First-principles data

Compound, System, Method, Remark, Result
gaseous CF2I2, name: difluorodiiodomethane, PBE0-D3(BJ)//ωB97X-D3(BJ), not checked against measurements, adiabatic ionization energy (the cation is rearranged) 9.32 eV; vertical electron affinity 0.83 eV; adiabatic electron affinity 1.81 eV; anion vertical detachment energy 2.76 eV
low-cristobalite SiO2(101) with 4.9 single silanol groups per square nanometre, "reaction Zn-O-H* + HfCl4 → Zn-O-HfCl3* + HCl (next cycle's ligand exchange; following O-H* + ZnMe2 → O-ZnMe* + CH4 and then O-ZnMe* + H2O → O-Zn(OH)* + CH4; the grafted Zn is bonded to one O and one OH of the surface), 1.63 nm² supercell", r²SCAN+rVV10, -, Bader charge of the reacting O atom at the transition state -1.23 e; Bader charge of the reacting H atom at the transition state 0.52 e; Bader charge of the reacting Hf atom at the transition state 2.46 e; Bader charge of the reacting Cl atom at the transition state -0.62 e
"Si0.5Ge0.5(100)-(2×1), each dimer atom carrying one H, after 3.3 HCl per nm² have adsorbed", "removal of one surface atom as GeH2(g), 1.23 nm² supercell", RPBE//r²SCAN+rVV10, "not checked against measurements; a rebuilt layer, which a real surface needn't reach; an upper bound; one random arrangement of the alloy", "removal energy (at the easiest site found, with any ligands taken from the surface) 1.72 eV"
AlB2-type NbB2, at the r2SCAN equilibrium geometry, PBEsol, -, "product ρλ of resistivity and mean free path (constant mean free path, along a) 6.08 ×10⁻¹⁶ Ω m²; product ρλ of resistivity and mean free path (constant mean free path, along c) 5.93 ×10⁻¹⁶ Ω m²; product ρλ of resistivity and mean free path (constant mean free path, from the conductivity's mean over directions) 6.03 ×10⁻¹⁶ Ω m²"